Calculated properties

* bare Mo(110), band of the Mo-C stretch of CH3 bonded to In and Mo (one mode per cell) at the reacting site after the step InMe3 → InMe2* + Me*, 1.1 nm² cell: r2SCAN+rVV10 (remark: not checked against measurements; the product may have lower forms) infrared intensity (per cell, field normal to the surface) 5.5 km/mol